Calculated properties

When Hf6IrSb2 (P31m) is calculated with r2SCAN+D3(BJ), the DOS near E_F (about ±0.4 eV) is 0.556 states/eV per atom.
When rhombohedral BaMg2Ag4Zn (R-3m) is calculated with r2SCAN+SOC, the DOS near E_F (about ±0.4 eV) is 0.407 states/eV per atom.
We ran r2SCAN on a germanium atom occupying a silicon lattice site in trigonal diiron silicide (Fe2Si) (P-3m1) (1 in 12) (remark: doubtful) and found that its DOS near E_F (about ±0.4 eV) is 0.424 states/eV per atom, its spin polarisation near the Fermi level is 31.12 %, its net spin magnetisation per cell is 24.24 Bohr magnetons and its maximum local spin moment is 2.801 Bohr magnetons.
We ran HSEsol on a neutral Mo vacancy in NbMoO4 (I-4m2) (30-atom cell) (remark: doubtful: the run may have ended in a false, metastable or unconverged electronic or spin state) and found that its DOS near E_F (about ±0.4 eV) is 0.274 states/eV per atom.
We ran r2SCAN+rVV10 on Sb substituting for Mo (3-fold site) in MoVS3Te (P3m1) (1 in 6) and found that its DOS near E_F (about ±0.4 eV) is 0.359 states/eV per atom, its spin polarisation near the Fermi level is -2.62 %, its net spin magnetisation per cell is 5.739 Bohr magnetons and its maximum local spin moment is 1.197 Bohr magnetons.
When triclinic ordered V2Al0.5Ga2.5 (P1) is calculated with LDA, the DOS near E_F (about ±0.4 eV) is 0.530 states/eV per atom.
We ran rev-vdW-DF2 on a chlorine atom occupying a sulfur lattice site (site 1 of 7) in trigonal Nb2Mo2S7Se (P3m1) (1 in 21) and found that its DOS near E_F (about ±0.4 eV) is 0.351 states/eV per atom.
When hexagonal Ca5Bi3O12 (P-62m) is calculated with OFR2, the DOS near E_F (about ±0.4 eV) is 0.149 states/eV per atom.
When a neutral carbon-site vacancy (site 5 of 5) in orthorhombic Si8C7Ge (Pmm2) (64-atom cell) is calculated with r2SCAN, the DOS near E_F (about ±0.4 eV) is 0.085 states/eV per atom.
When Sn substituting for S in 2H-TaS2 (P63/mmc) (2.78% Sn) is calculated with r2SCAN+D3(BJ) (remark: doubtful: the cells may differ in a second way, such as a distortion that only some of them made, so their differences needn't come from the stated change), the DOS near E_F (about ±0.4 eV) is 0.482 states/eV per atom.
We ran WC on a neutral sulfur-site vacancy (5-fold site) in tetragonal Sn4S5 (I4/m) (36-atom cell) and found that its DOS near E_F (about ±0.4 eV) is 0.158 states/eV per atom.
When a germanium atom occupying an aluminum lattice site (next to 8 Al and 4 V) in tetragonal TaVAl6 (P4/mmm) (8.33% Ge) is calculated with SCAN, the DOS near E_F (about ±0.4 eV) is 0.309 states/eV per atom.